Calculated properties

SevenNet-0 (machine-learned potential) gives SrPb3 (Pm-3m) (-2% biaxial strain in the (001) plane) an energy relative to the unstrained cell of 2.940 meV/atom and a mean in-plane stress, positive in tension of -0.760 GPa. PET-OMat-S (machine-learned potential) predicts that Zr4V4W3Re (#12) (+2% [100] uniaxial strain) has an energy relative to the unstrained cell of 2.317 meV/atom and a uniaxial stress, positive in tension of 2.206 GPa.